Simulation summary

## Zr2O (space group No. 164)
DFT-r2SCAN results
in-plane ρλ product: 25.43 10⁻¹⁶ Ω m²
c-axis resistivity scaling figure of merit (ρ_0λ): 10.97 10⁻¹⁶ Ω m²

## Ga3Al2N4P (space group No. 160)
HSE12 results
average volume per atom: 12 Å³/atom

## Lu3MoO6 (space group R-3)
PBEsol+DMFT results
computed VBM–CBM gap: 1.9 eV

## InGa2NAs2 (space group No. 8)
PET-OMat-S (machine-learned potential) results
heat of formation: -0.1 eV/atom

## Ni2Ga2Al (space group No. 164), (0001) in-plane biaxial strain of +1%
HSE12 results
N(E) within ~0.2 eV of E_F: 0.200 states/eV per atom
avg. in-plane stress (+ = tension): 2.955 GPa

## BaSr3CaO5 (space group No. 8)
r2SCAN+D3(BJ) results
remark: doubtful
orientationally averaged effective hole mass (harmonic average): 1.812 m0

## KAuF6 (space group No. 148)
vdW-DF-C09 results
heat of formation: -1.6 eV/atom

## NiAg4Al5 (space group No. 123)
PET-OMat-S (machine-learned potential) results
remark: doubtful: the cell is unstable against strain in DFT
G_H: 11.78 GPa
Young's modulus (Voigt–Reuss–Hill average): 33.92 GPa
C11: 129.3 GPa
C12: 88.59 GPa
C13: 81.37 GPa
C33: 101.0 GPa